First-principles data

| Crystal | Case | Functional | Remark | log10 of the Ru(0001)/HfO2 uptake rate ratio at 150 °C | log10 of the Ru(0001)/HfO2 uptake rate ratio at 250 °C | log10 of the Ru(0001)/HfO2 uptake rate ratio at 350 °C |
|---|---|---|---|---|---|---|
| bare Ru(0001) versus amorphous HfO2 with 6.7 OH per nm² | initial uptake of tricarbonyl(1,3-cyclohexadiene)ruthenium with no inhibitor, precursor at 10 Pa | transition-state theory on rev-vdW-DF2//r²SCAN+rVV10 (no better than guessing on published processes) | this method missed its lab check on sticking probabilities; first steps on ideal surfaces, not a film's selectivity; one patch of a glass that a learned potential made; this approach missed its lab check on selectivity; uptake on Ru(0001) may be too high | 13.3 | 11.7 | 10.6 |